Calculated properties

CdHgSeTe (Pmm2, no. 25)
functional: PBEsol
lowest optical phonon at the zone centre (negative if imaginary): 24.51 cm⁻¹

TiHf<sub>2</sub>S<sub>6</sub>, sheet, strained -0.5% along both in-plane axes
functional: PBEsol
mean distance to the nearest neighbour: 2.463 Å
height between the outermost atoms: 2.970 Å
shortest distance from Ti to its first shell of neighbours: 2.418 Å
longest distance from Ti to its first shell of neighbours: 2.437 Å

InScN<sub>2</sub> (C2/m, no. 12), -0.5% (001) biaxial strain
functional: LDA
calculated smallest direct gap: 1.444 eV

CaLi<sub>2</sub>SiO<sub>4</sub> (P3<sub>1</sub>21, no. 152), -1.2% uniaxial strain parallel to [0001]
functional: rigid-ion Morse (force field)
energy relative to the unstrained cell: 0.649 meV/atom
uniaxial stress, positive in tension: -1.537 GPa

Ga4Se3S (P-6m2)
functional: PET-MAD-S 1.6+D3(BJ) (machine-learned potential)
lowest optical phonon at the zone centre (negative if imaginary): 13.76 cm⁻¹

ZrAl<sub>2</sub>BaO<sub>6</sub> (R32, no. 155), at p = 4 GPa
functional: PBEsol
lowest optical phonon at the zone centre (negative if imaginary): -235.8 cm⁻¹

SnO, sheet
functional: WC
ionization potential: 5.48 eV

CaCN<sub>2</sub> (R-3m, no. 166)
functional: PBEsol
mean electron effective mass: 0.61 electron masses